Q: What does DFT-r2SCAN give for Nb3MoRu (Cmcm)?
A: The energy of formation is -0.25 eV per atom.

Q: What does r2SCAN+rVV10 give for a (011)-oriented surface of Hg7AuIn32Se24 (P1) (remark: perhaps lowered by a distortion)?
A: The surface energy is 0.48 J/m².

Q: What does r2SCAN, with the LDA for the positron give for BaBe2N2 (I4/mcm)?
A: The positron lifetime in the perfect crystal is 171 ps.

Q: What does DFT-r2SCAN give for TiOF (titanium(III) oxyfluoride) (P4/mmm)?
A: The energy of formation is -3.38 eV per atom.

Task: estimate the DFT-r2SCAN result for a (010)-oriented surface of Ag3CdIn (P2_1/m).
Answer: adsorption energy of OH by r2SCAN 0.07 eV

Q: What does DFT-r2SCAN give for Mn2Ga5 (P4/mbm)?
A: The elongation of the equilibrium shape is 1.111, the flatness of the equilibrium shape is 1, the share of the equilibrium shape on its main form of face is 29 %, the mean surface energy of the equilibrium shape is 1.05 J/m², the formation energy of a 5 nm particle is -0.026 eV per atom and the sphericity of the equilibrium shape is 0.95.

Q: What does rev-vdW-DF2 give for ScIn2Te4 (R-3m)?
A: The density is 5.45 g/cm³, the energy above competing phases is 62 meV/atom and the states at Fermi level is 0.48 per eV per atom.

Task: estimate the band alignment in G0W0 (on r2SCAN's bands) result for a (110)-oriented surface of ZnAlBS4 (I-4).
Answer: ionisation energy by G0W0 at the most stable face 8.07 eV and electron affinity by G0W0 at the most stable face 3.43 eV

Task: estimate the DFT-r2SCAN result for NdMnIrSi2 (I-4m2) (remark: 4f moments left out).
Answer: largest atomic moment 3.30 μB, magnetisation 0.00 T, size of the spin polarisation at Fermi level 0.00 % and lead of parallel spins over the best other order -97 meV per magnetic atom

Task: estimate the r2SCAN+rVV10 result for Li2MgCdP2 (P-4m2).
Answer: density 3.23 g/cm³, energy above competing phases 1 meV/atom and cohesive energy 2.97 eV/atom

Task: estimate the DFT-r2SCAN result for Nb7B6C3 (Cmmm).
Answer: calculated band gap 0.00 eV

Task: estimate the DFT-r2SCAN result for CoCu47Sn16 (Cm).
Answer: density 9.14 g/cm³, energy above competing phases 35 meV/atom, cohesive energy 3.71 eV/atom and states at Fermi level 0.27 per eV per atom